Formula & Symmetry & Method & Formation enthalpy [eV/atom] & measured \\
\hline
HfO2 & Pca21 & DFT (PBE) & -3.5 & HfO2 (phase not stated): formation enthalpy -271 kcal/mol (298 K) \\